DFT results

ordered InP0.5As0.5 [P-4m2] (at 2 gigapascals) was studied in GFN1-xTB (tight binding) (remark: without LO-TO splitting), where its top optical phonon equals 346 cm-1. manganese dibromide [C2/m] (-0.8% biaxial strain parallel to (001)) was studied in LDA (remark: doubtful), where its hole mass (harmonic mean over directions) equals 1.424 m_e. Within r²SCAN, InSn [P63/mmc] is found to have a density of states within about 0.2 eV of the Fermi level of 0.493 states/eV per atom and a mean Fermi velocity of 10.62 10⁵ m/s. Within r²SCAN+D3(BJ), HfMoTi [Pnma] (at 10 GPa) is found to have a density of states within about 0.4 eV of the Fermi level of 0.861 states/eV per atom. A 2D slab of GeSSe (uniaxial strain of -1.2% in the sheet plane, transverse to the shortest primitive vector) was studied in HSE (remark: doubtful), where its ionization energy equals 6.0 eV. Cr2Ga2O9Sb2 [Pbam] was studied in PBE+U, where its largest spin moment on one atom equals 2.900 μB. Within LAK, Ga2InO6Y [P-3m1] is found to have a hole mass (harmonic mean over directions) of 2.071 m_e. Within rev-vdW-DF2, tungsten difluoride dioxide [Pmc21] (+2% biaxial strain parallel to (100), zero out-of-plane strain) (remark: doubtful) is found to have a hole mass (harmonic mean over directions) of 1.905 m_e. ordered Mg0.75Zn0.25O [I4/mmm] was studied in SevenNet-l3i5 (machine-learned potential), where its energy of formation equals -2.4 eV/atom. Within GGA-PBE, a 2D slab of SSeSn is found to have a lattice constant a of 3.779 Å, a mean distance to the nearest neighbour of 2.654 Å, a height between the outermost atoms of 3.071 Å, a shortest distance from S to its first shell of neighbours of 2.624 Å and a longest distance from S to its first shell of neighbours of 2.624 Å. KMn4NaO9 [C2/m] was studied in PBE+U, where its lattice constant a equals 17.79 Å, its lattice constant b equals 3.835 Å, its lattice constant c equals 11.64 Å and its β of the conventional cell equals 109.1 °. HfO8Ti2Zr [Pmm2] was studied in GGA-PBEsol, where its theoretical band gap equals 2.0 eV. Within TPSS, ordered AlP0.25As0.75 [Pm] (at the lattice parameters of Ga4PAs3) is found to have a theoretical band gap of 1.8 eV. VMoSi [P-62m] (at 3 GPa) was studied in optB88-vdW, where its density of states within about 0.2 eV of the Fermi level equals 0.504 states/eV per atom. B4P2AsSb [Cm] was studied in GGA-PBEsol, where its energy of formation equals 0.0 eV/atom. Within HSE06@PBE, Al2CdSe2Te2 [C2] (+3% biaxial strain parallel to (001), zero out-of-plane strain) is found to have a theoretical smallest direct gap of 2.231 eV. ordered Hg0.5Zn0.5S [P63mc] was studied in LDA, where its volume equals 22 Å³/atom. Within PET-OMAD-S (machine-learned potential), AlAsBSb [Pmm2] is found to have a volume of 20 Å³/atom. Within MACE-MPA-0 (machine-learned potential), Ga4InN5 [R-3m] is found to have a bulk modulus of 196 GPa. O6Pb2SnTi [P4mm] was studied in PBEsol+U, where its theoretical smallest direct gap equals 2.116 eV. Within HSE06+D3(BJ), ScCl3 [R-3] (+3% biaxial strain in the (0001) plane) is found to have a theoretical smallest direct gap of 5.378 eV. hcp yttrium was studied in AM05 (remark: without LO-TO splitting), where its top optical phonon equals 158 cm-1. Within optB88-vdW, Mn2S3Zn [C2/c] (remark: not the ground state; doubtful: it includes the strain energy of another functional's geometry) is found to have an energy relative to the Immm order of -3.422 meV/atom. Within non-SCC DFTB (tight binding), orthorhombic tridymite (silicon dioxide) [C2221] (under uniaxial strain of +1% in the [010] direction) is found to have an energy relative to the unstrained cell of 0.334 meV/atom and a uniaxial stress, positive in tension of 0.792 GPa.